{"compound": "NaLiH2Se2", "space_group": "Pnn2", "method": "LDA", "remark": "doubtful: it includes the strain energy of another functional's geometry", "energy of mixing from LiHSe and NaHSe in the Ama2 structure [meV/atom]": 39.05}